First-principles data

Compound; Case; Method; Remark; Result
bare Mo(110); "surface Mo atom (bonded to 10 Mo, and to C and Co of the adsorbate; 0.1 Å above the adsorbate-free surface's top heavy atom; one of 2 alike) beside intact adsorbed CoCp2, coverage 0.89 per nm²"; PBEsol ΔSCF on r2SCAN+rVV10 geometries; "its lab check passed, but had no case like this; partly dissociated, with a bond stretched by over 18%"; "Mo 3d5/2 core-electron binding energy (CEBE) from EF on a scale anchored to one measured line 227.87 eV; ΔEB(Mo 3d5/2) relative to the substrate line -0.03 eV"
amorphous Al2O3 between Mo(110) electrodes with 6.2 more O per nm²; "Mo atom (bonded to 2 O at 2.06 to 2.21 Å and 8 Mo at 2.61 to 3.29 Å; in the electrode's outer plane) in a stack"; PBEsol ΔSCF on r2SCAN geometries; "atoms' shifts narrowly missed their lab check; one small model of the interface; the stack has a lower, rebuilt form"; "BE(Mo 3d5/2) from the Fermi level after calibration against a single measured line 228.36 eV; Mo 3d core-level shift (CLS) with respect to the mean line inside the electrode 0.23 eV; ΔEB(Mo 3d, initial state) relative to the electrode interior mean 0.32 eV; Mo 3d BE shift due to final-state effects, relative to the mean BE inside the electrode -0.09 eV"
amorphous HfO₂ surface with OH at an areal density of 6.7 nm⁻²; "Mo atom (in Cl4MoO; bonded to O and 4 Cl, and to O of the surface) of reacted MoOCl4 (split into Cl3MoO (on O) and Cl (on Hf)), at a coverage of 0.84/nm²"; PBEsol ΔSCF on r2SCAN+rVV10 geometries; "its lab check passed, but had no case like this; one small patch, and a learned potential made the glass; its calibration, in a metal, may not carry over; other products may be lower; less sure, as electrons probably drifted into a level that the hole pulls down; functionals disagree widely; less sure for a transition metal in a compound"; Mo 3d5/2 BE (vs. E_vac of the adsorbate-free surface, one-point calibration to experiment) 236.69 eV
α-SiO₂(0001) (quartz) with 9.7 geminal Si–OH groups per nm²; Mo atom (bonded to O and 4 Cl, and to O of the surface) of intact adsorbed MoOCl4, at a coverage of 0.70/nm²; HSE06 ΔSCF on r2SCAN+rVV10 geometries; "its lab check passed, but had no case like this; its calibration, in a metal, may not carry over; less sure, as electrons probably drifted into a level that the hole pulls down; functionals disagree widely; less sure for a transition metal in a compound"; Mo 3d5/2 BE (vs. E_vac of the adsorbate-free surface, one-point calibration to experiment) 240.00 eV